Formula; Space group; Functional; Result; experiment
LuAuGe; F-43m, No. 216; DFT (r2SCAN); "density 11.28 g/cm³; energy above competing phases 40 meV/atom; cohesive energy 4.66 eV/atom"; -
La₃C₁₄; C2/m, No. 12; DFT (r2SCAN); "density 4.71 g/cm³; states at Fermi level 0.25 per eV per atom"; -
CrSBr; F-43m, No. 216; r2SCAN+rVV10; "density 4.13 g/cm³; energy above competing phases 34 meV/atom; cohesive energy 3.80 eV/atom"; CrSBr (Pmmn): density 4.148 g/cm³ (single crystal, 100 K, single-crystal XRD)
GdAgZnP₂; P3m1, No. 156; DFT (r2SCAN); "density 6.66 g/cm³; energy above competing phases 55 meV/atom; cohesive energy 3.82 eV/atom"; -
Li₄Mo₃O₁₁; C2, No. 5; DFT (r2SCAN); "density 2.70 g/cm³; energy above competing phases 43 meV/atom; cohesive energy 5.25 eV/atom"; -
Si2H4O(OH)Cl; P1; r2SCAN+rVV10; "density 1.52 g/cm³; energy above competing phases 121 meV/atom; cohesive energy 3.82 eV/atom"; -
RbLiCrO4; P63; DFT (r2SCAN); "density 3.02 g/cm³; energy above competing phases -10 meV/atom; cohesive energy 4.61 eV/atom"; -
CuHg₂GaTe₄; I-42m, No. 121; r2SCAN+rVV10; "density 7.08 g/cm³; energy above competing phases 13 meV/atom; cohesive energy 2.56 eV/atom"; -
sulvanite Cu₃NbTe₄; -; r2SCAN+rVV10; "density 6.40 g/cm³; energy above competing phases -84 meV/atom; cohesive energy 3.98 eV/atom"; -
CsLuCd₂Te₄; P3m1, No. 156; DFT (r2SCAN); "density 5.84 g/cm³; energy above competing phases 26 meV/atom; cohesive energy 3.08 eV/atom"; -
PtSeS; P3m1, No. 156; r2SCAN+D4; "density 8.43 g/cm³; energy above competing phases 11 meV/atom"; -
URhPtAlSi; P4/nmm, No. 129; DFT (r2SCAN); "density 11.19 g/cm³; cohesive energy 5.98 eV/atom; states at Fermi level 0.788 per eV per atom"; -